Simulation summary

the transition state for diffusion of C into the Pd(111) surface, 1.7 C atoms/nm², between its most stable site on the surface and that up to 2.15 Å deep by rev-vdW-DF2 → height of C above the clean surface's top atoms 0.34 Å, distance from C to the nearest Pd 1.82 Å, Bader charge of C -0.18 e
single carbon solute atom on a substitutional site 3.0 Å below the (10-10) surface of ruthenium, C does not stay on-site when relaxed by rev-vdW-DF2 → height of C above the clean surface's top atoms -3.69 Å, displacement of C from the lattice site 1.65 Å, distance from C to the nearest Ru 1.96 Å, Bader charge of C -0.67 e, largest displacement of a host atom 0.10 Å
substitutional C at the Si site 4.2 Å below the Si-terminated (011) surface of MnP-type RhSi, lattice parameters b < a < c by rev-vdW-DF2 → height of C above the clean surface's top atoms -4.40 Å, displacement of C from the lattice site 0.39 Å, distance from C to the nearest Rh 2.09 Å, Bader charge of C -0.52 e, largest displacement of a host atom 0.20 Å
C in place of one Si atom in the top plane of the Si/Ti-terminated C54-TiSi2(131) surface, C relaxes to an off-site position, axes chosen so that a < b < c by rev-vdW-DF2 → height of C above the clean surface's top atoms -0.51 Å, displacement of C from the lattice site 0.88 Å, distance from C to the nearest Si 2.06 Å, distance from C to the nearest Ti 2.09 Å, Bader charge of C -1.77 e, largest displacement of a host atom 0.29 Å
C in place of one Mo atom 4.4 Å below the Mo(110) surface, C relaxes off the site by rev-vdW-DF2 → height of C above the clean surface's top atoms -5.25 Å, displacement of C from the lattice site 1.21 Å, distance from C to the nearest Mo 2.13 Å, Bader charge of C -1.19 e, largest displacement of a host atom 0.21 Å
the transition state for diffusion of C into the Ir(111) surface, 1.7 C atoms/nm², between its most stable site on the surface and that up to 2.15 Å deep by rev-vdW-DF2 → height of C above the clean surface's top atoms 0.01 Å, distance from C to the nearest Ir 1.84 Å, Bader charge of C -0.44 e
atomic carbon adsorbed on the silicon-terminated (110) surface of Mo3Si, carbon coverage of 1.5 nm⁻², most stable position by rev-vdW-DF2 → height of C above the clean surface's top atoms 0.75 Å, distance from C to the nearest Mo 2.01 Å, distance from C to the nearest Si 2.15 Å, Bader charge of C -1.27 e
C_Si in CsCl-type RuSi(110) (Ru/Si termination, site depth 4.2 Å), C does not stay on-site when relaxed by rev-vdW-DF2 → height of C above the clean surface's top atoms -3.21 Å, displacement of C from the lattice site 1.47 Å, distance from C to the nearest Si 1.86 Å, distance from C to the nearest Ru 2.07 Å, Bader charge of C -1.19 e, largest displacement of a host atom 0.38 Å